Formula & Symmetry & Case & Functional & Remark & Result & observed \\
\hline
Cd3 Mg5 & Pmm2, no. 25 & - & PBEsol & - & mean atomic volume 21.3 Å³/atom & - \\
K1 Li1 O6 Ta2 & R3, no. 146 & - & RPBE & doubtful: it includes the strain energy of another functional's geometry & formation enthalpy -2.45 eV atom⁻¹ & - \\
As1 Ga6 P5 & Cm, no. 8 & - & GFN1-xTB (tight binding) & - & softest optical mode frequency at q = 0 (negative if unstable) 51.02 cm^-1 & - \\
Al3 Ga3 In1 Sb7 & Cm, no. 8 & - & rSCAN & doubtful: it includes the strain energy of another functional's geometry & formation enthalpy -0.25 eV atom⁻¹ & - \\
Cu1 Ta2 & P4/mmm, no. 123 & - & r2SCAN+rVV10 & - & electronic DOS in a window of about ±0.2 eV centered on the Fermi energy 0.577 states/eV per atom; Fermi-surface average of v$_F$ 4.788 10⁵ m/s & - \\
Ge1 O8 Si3 & C2, no. 5 & +1.2% biaxial strain in the (001) plane & SCAN & - & electron band mass 0.59 mₑ & - \\
h-boron nitride & - & +2% biaxial strain in the (0001) plane, other dimensions held & HSE06@PBE & - & theoretical VBM–CBM gap 4.59 eV & unstrained BN (hexagonal, P63/mmc): band gap = 6.4 eV (approximate) \\
Co1 Ti1 & Pm-3m, no. 221 & at 6 GPa & r2SCAN & - & electronic DOS in a window of about ±0.2 eV centered on the Fermi energy 1.382 states/eV per atom & - \\